Computed values

r2SCAN+rVV10 gives a surface Ga atom (bonded to 5 O; 1.7 Å below the adsorbate-free surface's top heavy atom) beside reacted TaCl5 (split into Cl4Ta (on Ga and O) and Cl (on Ga)) on bare β-Ga2O3 (010) surface (adsorption density 0.73 nm⁻²) (remark: the surface is metastable, as it has a lower form; other products may be lower) a length of the shortest gallium–oxygen bond of 1.87 Å and a longest Ga–O bond length of 2.04 Å.